DFT results

crystal & system & theory & remark & E$_{seg}$ vs. substitutional solute in bulk Cu (E$_{seg}$ < 0: segregation favored) [eV] \\
\hline
Ta at the Σ9 (111)/(-1-15)[1-10] asymmetric tilt grain boundary in fcc Cu & substituting for Cu 1.4 Å from the boundary plane, one solute atom per 1.00 nm² & DFT-r2SCAN & this method missed its lab check & -0.29 \\